Calculated properties

At the WC level, TaW2 (space group I4/mmm, No. 139) shows a density of states within about 0.2 eV of the Fermi level of 0.381 states/eV per atom and a mean Fermi velocity of 8.250 10⁵ m/s.
According to DFT (PBEsol), V3MoAl2N2 (space group P3m1, No. 156) has a density of states within about 0.2 eV of the Fermi level of 0.705 states/eV per atom.